K₂MgSn [P2₁/m], temperature: 300 by r²SCAN => r2SCAN Boltzmann-transport lattice thermal conductivity κ_l along the best-conducting direction at 300 K 1.53 W/m·K, isotope-pure κ_ph at T = 300 K, averaged over directions (BTE, r2SCAN) 0.92 W/m·K, proportion of heat-carrying phonon scattering due to four-phonon interactions in an r2SCAN BTE calculation at 300 K 12.0 %, cutoff MFP giving half of the total lattice thermal conductivity at 300 K by the BTE with the r2SCAN meta-GGA 9.8 nm, κ_L along a at 300 K (BTE, r2SCAN) 0.56 W/m·K, lattice thermal cond. κ_latt ∥ b (T = 300 K, r2SCAN, Boltzmann eq.) 1.53 W/m·K
Pt₅Si₄ [P2₁/m], temperature: 300 by r²SCAN (remark: without scattering by electrons; metallic, and in good metals electrons carry most of the heat; the lattice part leaves out scattering by electrons, so may be too high) => r2SCAN Boltzmann-transport lattice thermal conductivity κ_l along the best-conducting direction at 300 K 3.22 W/m·K, isotope-pure κ_ph at T = 300 K, averaged over directions (BTE, r2SCAN) 2.73 W/m·K, κ_L along a at 300 K (BTE, r2SCAN) 2.14 W/m·K, lattice thermal cond. κ_latt ∥ b (T = 300 K, r2SCAN, Boltzmann eq.) 2.88 W/m·K, r2SCAN BTE lattice thermal conductivity along c at 300 K 3.21 W/m·K